First-principles data

We ran r2SCAN on tetragonal AlTi (P4/mmm) (L1₀, uniaxial strain perpendicular to (110), in-plane lattice clamped) and found that its P-wave modulus M at small strain is 213 GPa.